Simulation summary

formula & space group & case & theory & result \\
\hline
SrMn2Si2 & P4mm & - & PET-OMat-S (machine-learned potential) & min. optical phonon freq. at Γ (imag. as negative) 86.19 cm-1 \\
Li2FeHfF8 & I-4 & - & PBE+U & largest single-site spin moment (m$_{max}$) 3.800 μ_B \\
Ga$_5$AlP$_5$As & Cm & at 1 GPa & LDA & m$_h$* (harmonic average over directions) 0.228 m_0 \\
WHfO$_4$ & Cmmm & at 8 GPa & RPBE & DOS within ~0.2 eV of E$_F$ 0.753 states/eV per atom \\